{"compound": "Mg-Ag-Ga compound Mg2Ag5Ga4", "space_group": "#71", "method": "r2SCAN meta-GGA", "unscreened plasma energy of the conduction electrons [eV]": 5.70, "lowest bare plasma energy over all polarisations [eV]": 4.88, "energy of the lowest-lying plasmon [eV]": 10.04, "−ε′/ε″ (633 nm)": 0.53, "solar absorptance of an opaque sample [%]": 28, "luminous transmittance T_lum for a 10 nm thin film [%]": 19}